Computed values

PBEsol ΔSCF on HSE06 geometries predicts that an Al atom (bonded to 3 O at 1.82 to 1.98 Å and 1 Al at 2.77 Å; 1.4 Å from the defect's centre; 2.9 Å into the amorphous Al2O3 from the interface) at an O vacancy (charge 0; 3.1 Å into the amorphous Al2O3 from the interface) in a stack of amorphous Al₂O₃ capped with amorphous ZrO₂ (remark: atoms' shifts narrowly missed their lab check; one small model of the interface; includes a wider rearrangement of the stack; the frozen core made Al's shifts 12% off in test molecules) has a core-level Al 2p binding-energy shift (relative to the mean line inside the amorphous Al2O3 without the defect) of -0.88 eV, an initial-state part of the Al 2p shift (relative to the mean line inside the amorphous Al2O3 without the defect) of -0.24 eV and a final-state (screening) part of the Al 2p shift (relative to the mean line inside the amorphous Al2O3 without the defect) of -0.64 eV.
ωB97X-D3(BJ) gives the reactant complex of the gas-phase protolysis SiHCl3 + HN(CH3)2 → SiCl3N(CH3)2 + H2 (singlet) a H-H distance (bond that the reaction forms) of 2.49 Å and a H-H Mayer bond order (bond that the reaction forms) of 0.00.
DFT-r2SCAN gives Lu- and Nb-codoped o-Hf₀.₅Zr₀.₅O₂ (Pca2₁), Lu at 12.5% and Nb at 12.5% of the cation sublattice (stress-free, one quasi-random Hf12Zr12Lu4Nb4O64 cell) (remark: not checked against measurements) a Hill bulk modulus of 190 GPa and a Hill shear modulus of 104 GPa.
RPBE//r²SCAN+rVV10 predicts that the etch step (*O)3Si(CH3) + HF(g) → (*O)3SiF + CH4(g) (HF replacing CH3) on amorphous SiO2 with 4.1 Si-CH3 per nm² (at a site where one Si atom starts bonded to O at 1.62, O at 1.64, O at 1.67, C at 1.85 Å, 1.45 nm² cell) (remark: not checked against measurements; may include the release of crowding strain; one patch of a glass that a learned potential made; one site of one small amorphous model) has a reaction energy (from the separated reactants to the separated products) of -1.66 eV, a reaction energy (from the separated reactants to the adsorbed products, before desorption) of -1.62 eV and a desorption energy of the gaseous product of -0.04 eV.
rev-vdW-DF2 predicts that substitutional Ru on one Al site 4.0 Å below the Al-terminated Al₃Ta(110) surface (remark: this method missed its lab check on pure metals) has a substitution energy (Ru taken from solid Ru, Al returned to solid Al) of 1.21 eV.
r²SCAN+rVV10 gives one N2 molecule in borophosphosilicate glass with three B and two P to 14 Si (modelled as Si28B6P4O75) (at one cell's bottleneck, in a ring of 9 Si, 2 B and 11 O atoms, centred 1.99 Å from the nearest atom of the undisturbed glass, closest contact N to B 2.56 Å, at the transition state) (remark: the glass is a bond-switching model) a harmonic wavenumber of the guest with the glass held still (highest mode) of 2480 cm-1, a harmonic wavenumber of the guest with the glass held still (2nd highest mode) of 280 cm-1, a harmonic wavenumber of the guest with the glass held still (3rd highest mode) of 280 cm-1, a harmonic wavenumber of the guest with the glass held still (4th highest mode) of 160 cm-1 and a harmonic wavenumber of the guest with the glass held still (5th highest mode) of 160 cm-1.
rev-vdW-DF2 predicts that hfac adsorbed on Ru(0001) (hfac: hexafluoroacetylacetonate) (remark: this method missed its lab check) has a formation energy (against H2O(g), CH4(g), HF(g) and H2(g)) of 7.62 eV.
rev-vdW-DF2 gives the reaction MoO2Cl2* → MoOCl2* + O* on Mo(110) precovered with 10.7 Si per nm² (1.12 nm² cell) (remark: this method missed its lab check on clean surfaces' barriers; an adsorbed state may be short-lived; the barrier may be too high, as the path starts above the reactants' lowest state; the saddle has no imaginary mode on a rigid slab; the surface itself rearranges) an activation barrier from the adsorbed reactant of 0.72 eV.
DLPNO-CCSD(T)/CBS//B3LYP-D4 plus ωB97M-V/SMD solvation predicts that the aqueous-phase conversion of CH₃COOH and Si(NH₂)₃(N(SiH₃)₂) to Si(NH₂)₃(OC(O)(CH₃)) and SiH₃(NHSiH₃) (undissociated molecules at 1 mol/L in pure water, no explicit solvent) (remark: checked against only a few measurements) has a Gibbs energy of reaction at 25 °C of -26.0 kJ/mol.
ωB97X-D3(BJ) gives the product complex of the vapor-phase ligand redistribution NbF₅ + AlCl₃ → NbClF₄ + AlCl₂F (singlet) a Nb-F distance (bond that the reaction breaks) of 2.14 Å, a Nb-F Mayer bond order (bond that the reaction breaks) of 0.33, a Al-Cl distance (bond that the reaction breaks) of 4.80 Å, a Al-Cl Mayer bond order (bond that the reaction breaks) of 0.00, a Nb-Cl distance (bond that the reaction forms) of 2.24 Å and a Nb-Cl Mayer bond order (bond that the reaction forms) of 1.21.
r²SCAN+rVV10//rev-vdW-DF2 predicts that C₂H₂ adsorbed on the Si-terminated (101̄1) surface of hexagonal MoSi₂ (remark: the same calculation in rev-vdW-DF2 missed its lab check on binding energies) has a harmonic free energy of adsorption at 10 Pa (200 °C) of -1.67 eV, a harmonic free energy of adsorption at 10 Pa (300 °C) of -1.41 eV and a harmonic free energy of adsorption at 10 Pa (400 °C) of -1.14 eV.
binary-encounter-Bethe (BEB) theory on Hartree-Fock orbitals with an ωB97M-V threshold gives gaseous IrF2(OH) (name: difluoro(hydroxo)iridium) (remark: not checked against measurements; Hartree-Fock's electronic state may differ from DFT's) a total electron-impact ionization cross section at 12 eV of 0.0635 Å², a total electron-impact ionization cross section at 15 eV of 0.391 Å², a total electron-impact ionization cross section at 20 eV of 1.54 Å², a total electron-impact ionization cross section at 30 eV of 4.12 Å², a total electron-impact ionization cross section at 50 eV of 6.71 Å² and a total electron-impact ionization cross section at 70 eV of 7.71 Å².
LC-ωPBE-D3(BJ)/SMD//B3LYP-D4 gives the aqueous oxidation of the Ge-Si bond of Ge(GeH3)(SiH3)(OH)-SiH3 (a cluster model of SiGe) by HO2⁻ (3 further explicit waters, etchant at 1 mol/L, multistep oxidation) (remark: this method missed its lab check; the change with temperature is unreliable; ωB97M-V's barriers for Ge and SiGe are far above those from measured etch rates) a log10 of the Eyring rate per bond in s⁻¹ (80 °C, 1 mol/L of etchant) of 0.4.
RPBE on rescaled r²SCAN geometries predicts that a freestanding 5.06-nm-thick (110)-oriented thin film of Cu (Fm3̄m) (40 atomic layers, 300 K, current along [001]) (remark: not checked against measurements) has a ballistic conductance per width of 62.4 G₀/nm, a ballistic conductance per cross-sectional area of 0.931 ×10¹⁵ S/m², a ratio to the bulk's ballistic conductance per area of 0.886 and a ratio to the bulk's conductivity (at the same constant relaxation time) of 0.801.
ωB97M-V//ωB97X-D3(BJ) predicts that the entrance complex for the Ga(CH₃CH)(C₂H₅)₂ + H₂ abstraction channel of the gas-phase H + Ga(C₂H₅)₃ reaction (doublet) (remark: not checked against measurements) has an enthalpy at 298 K relative to the separated reactants of -74.0 kJ/mol.
ωB97M-V//ωB97X-D3(BJ) predicts that the gas-phase dissociation RhBr2⁺ → RhBr + Br⁺ (remark: not checked against measurements; a ground state's spin is unsure) has a dissociation energy at 0 K of 4.41 eV.